Calculated properties

At the r²SCAN+rVV10 level, Zr6TaIn3C6Bi2 (space group Pm) shows a heat of formation of -0.7 eV per atom.
At the DFT (r2SCAN) level, As<sub>2</sub>CsGe<sub>4</sub>Ru<sub>8</sub>Si<sub>2</sub>Y<sub>3</sub> (space group P4/mmm) shows a heat of formation of -0.7 eV per atom.